First-principles data

## amorphous Ga₂O₃, Ga atom (neighbours O at 1.84, 1.86 and 1.89 Å; H at 1.81 Å; nearest metal Ga at 2.73 Å; 1.75 Å from the defect) at an O vacancy holding one H (charge 0; as H on metal; the missing O was bonded to 3 Ga; nearest metals Ga at 1.7 Å, Ga at 1.8 Å, Ga at 1.9 Å, Ga at 3.3 Å and Ga at 3.3 Å)
LAK on r2SCAN geometries results
remark: not checked against measurements; a learned potential made the glass; the isotropic part lacks core polarization; this form is never the stable one in HSE06
isotropic ⁶⁹Ga hyperfine coupling: 282 MHz
principal ⁶⁹Ga hyperfine value (smallest in size): 257 MHz
principal ⁶⁹Ga hyperfine value (middle in size): 258 MHz
principal ⁶⁹Ga hyperfine value (largest in size): 330 MHz

## borosilicate glass with four B to 15 Si (modelled as Si30B8O72), reaction Si-O + H2O → Si-OH + H-O of one molecule with one Si-O bond, at one 1.63 Å bond picked for a low transition state and for a low product, with the attacked Si bonded to 4 O, and the leaving O to 1 B and 1 Si at an angle of 137° to the bond, with the molecule beside it, before it reacts
r2SCAN+rVV10 results
remark: the glass is a bond-switching model
distance from the attacked Si to the leaving O: 1.64 Å
distance from the attacked Si to the molecule's O: 3.34 Å
distance from the molecule's O to the transferred H: 0.97 Å
distance from the leaving O to the transferred H: 2.02 Å

## gas-phase reaction [Mg(NH2)2]2 → 2 Mg(NH2)2
r2SCAN-D4//PBE0-D3(BJ) results
remark: not checked against measurements
dissociation enthalpy at 298 K: 260.8 kJ/mol

## bare MgO(100), etch step *OH + *OH → *O + H2O(g) (H2O forming from OH and a neighbouring OH; once the site has reacted with 2 HF), 1.41 nm² cell
HSE06-D3(BJ)//r2SCAN+rVV10 results
remark: the initial surface may have a lower form
computed gap of the thin slab with its surface states (before the step): 4.97 eV
highest occupied level of the slab (before the step, relative to vacuum): -7.19 eV
lowest unoccupied level of the slab (before the step, relative to vacuum): -2.22 eV

## hexagonal La₂O₃ (P3̄m1), Oᵢ-Al_{La} associate, most stable geometry for each charge state
HSE results
remark: not checked against measurements
relaxation volume (charge +1, Fermi level at the valence band top): 3.3 Å³
relaxation volume (charge +1, Fermi level at the conduction band bottom): 4.2 Å³

## single Sb atom on freestanding 1T-ZrS₂ monolayer with one S vacancy in the top S layer
r2SCAN+rVV10 results
remark: this method missed its lab check; may not be converged
binding energy (at its deepest site, against the free atom, positive if bound): 2.94 eV
energy relative to the free atom (at the transition state for passing through): 0.92 eV
energy relative to bulk Sb (at its deepest site): -0.15 eV
energy relative to bulk Sb (at the transition state for passing through): 3.71 eV
energy relative to an adatom on the pristine sheet (at its deepest site): -2.55 eV
energy relative to an adatom on the pristine sheet (at the transition state for passing through): 1.31 eV

## gaseous IrHF2⁺, quartet, cation of: difluorohydridoiridium
B2GP-PLYP-D3(BJ)//ωB97X-D3(BJ) results
remark: the doublet is spin-contaminated, so the true gap may differ much
electronic energy of the doublet relative to the quartet: 0.45 eV

## gas-phase dissociative electron attachment e⁻ + ZrCpH2 → ZrH2 + Cp⁻
CCSD(T)//ωB97X-D3(BJ) results
remark: not checked against measurements
thermochemical threshold energy at 0 K: 3.05 eV